DFT results

With r2SCAN+rVV10 with HSE06 band edges, we obtain for the O vacancy in C22H24N4O4Zn (space group P-1) (site 2i at 0.12 0.82 0.14, in equilibrium with the phases into which the crystal would decompose) (remark: further charges may be stable) an energy of formation for net charge +2 with the electron chemical potential at the VBM of 0.24 eV, an energy of formation for net charge +1 with the electron chemical potential at the VBM of 0.92 eV and an energy of formation for net charge 0 with the electron chemical potential at the VBM of 1.44 eV.
With HSE06, we obtain for interstitial In diffusion in AlN (wurtzite, q=+1) (remark: r2SCAN's barrier changed by +0.47 eV from the smaller supercell to the larger, so it may not be converged in the cell's size; r2SCAN's value in the smaller cell, where this and the later corrections are taken, differs from the larger cell's by 0.49 eV; this method missed its lab check) a ΔEm for migration in the (0 0 1) plane of 0.57 eV.
With r2SCAN+rVV10, we obtain for Ga2SnTe(101) (space group I-42d) (top layer a half-occupied layer of Ga, then Te, from the bulk band edges) an ionization potential of 4.58 eV.
With r²SCAN, we obtain for a neutral S vacancy in CuB2S4O16 (space group P-1) (site 2i at 0.09 0.42 0.75, S-rich) an energy of formation of 7.28 eV.
With r2SCAN+rVV10 with HSE06 band edges, we obtain for Br incorporated on the Se sublattice in 2H-MoSe2 an emission FWHM at 300 K for hole capture in charge state 0 of 0.18 eV.
Calculations on interstitial Se diffusion in CdZn3Se4 (space group P-43m) (path: the easiest that leads in all three directions) with r2SCAN on a learned potential's paths yield an Em (3D) of 0.30 eV.
Calculations on Mn at infinite dilution in In2SbAs (space group P-4m2) with r2SCAN+rVV10 (remark: it replaces In) yield a ΔH_sol at saturation of 0.86 eV, a solute relaxation volume of -11.5 Å³ per solute atom and a magnetic moment of the solute atom of 4.1 μ_B.
With HSE06, we obtain for AgB4O6F(001) (space group C2) (top layer O, then BO, from the bulk band edges) an EA of 1.85 eV.